crystal	method	remark	result
rhombohedral Ba₃W₂O₉ (112̄0) on orthorhombic BaSiO₃ (001)	r2SCAN+rVV10 with HSE06 band edges	-	valence offset (film less substrate) 0.171 eV; conduction offset (film less substrate) -1.37 eV
fcc Cu (100)/grossite CaAl₄O₇ (100)	r2SCAN+rVV10	-	shortest distance across 2.01 Å; interface dipole 1.44 eV
tetragonal TiAl (110)/rhombohedral NaInS₂ (101̄4)	r2SCAN+rVV10	this method failed a lab check: work of separation	work of separation 1.51 J/m²
monoclinic Co₂Al₉ (001)/stannite Cu₂CdSnTe₄ (001)	r2SCAN+rVV10	this method failed a lab check: work of separation	work of separation 1.26 J/m²
fcc Pd (110)/tetragonal Th₂N₂Te (103)	r2SCAN+rVV10	this method failed a lab check: work of separation	work of separation 2.28 J/m²
orthorhombic OsAs₂ (010) on trigonal SiO₂ (101̄0)	r2SCAN+rVV10 with HSE06 band edges	-	valence offset (film less substrate) 3.30 eV; conduction offset (film less substrate) -3.31 eV
Im-3m Mo(100) on P2/c ScTaO4(010)	r2SCAN+rVV10	this method failed a lab check: work of separation	work of separation 1.94 J/m²
In₀.₆₈₇₅Ga₀.₃₁₂₅As₀.₂₅P₀.₇₅/InAlAs (In content 56.25%) heterojunction grown on InP(001)	HSE06 + SOC	-	electron barrier from the first layer into the second 0.190 eV; hole barrier from the first layer into the second -0.0284 eV; computed first layer's gap 1.13 eV; computed second layer's gap 1.29 eV
monoclinic CuAl (001)/cubic RbGeI₃ (100), fit 3	r2SCAN+rVV10	-	shortest distance across 2.36 Å; interface dipole -0.663 eV
fcc Al (100)/hexagonal InN (101̄0)	r2SCAN+rVV10	-	shortest distance across 1.87 Å; interface dipole -0.0417 eV
Fm-3m Pt(111) on Fm-3m Na2S(111)	r2SCAN+rVV10	this method failed a lab check: work of separation	work of separation 1.01 J/m²
δ-NbN (100)/cubic Li₂AgSb (100)	r2SCAN+rVV10	-	shortest distance across 1.98 Å; interface dipole 0.262 eV
fcc Cu (111)/cubic TaN (100)	r2SCAN+rVV10	-	work of separation 2.21 J/m²; shortest distance across 2.58 Å; contact potential 1.69 eV
cubic Ir (110)/orthorhombic GdAlO₃ (001)	r2SCAN+rVV10	-	shortest distance across 1.99 Å; interface dipole 0.130 eV
Ta(110) on Hf-ended SrHfO3(010) (orthorhombic perovskite structure)	r2SCAN+rVV10	this method failed a lab check: a work of adhesion's change between two substrates	work of separation 1.93 J/m²; work of adhesion (at most twice the metal's surface energy) 1.93 J/m²; contact angle 109 degrees
Pm-3m YAg(110) on R3m InGaZnO4(11-20)	r2SCAN+rVV10	-	shortest distance across 2.09 Å; interface dipole -0.511 eV